Computed values

1. trigonal Au<sub>4</sub>Bi<sub>3</sub>Ga<sub>3</sub> (#156), (0001) in-plane biaxial strain of -1%: HSE06 DOS within ~0.2 eV of E<sub>F</sub> 0.347 states/eV per atom, strain energy E<sub>s</sub> 1.364 meV atom⁻¹, direction-averaged in-plane stress σ<sub>ip</sub> (positive for tension) -0.989 GPa
2. cubic CrGeV<sub>6</sub> (#200), -2.4% uniaxial deformation along [001]: PBEsol cell volume per atom 13 A^3/atom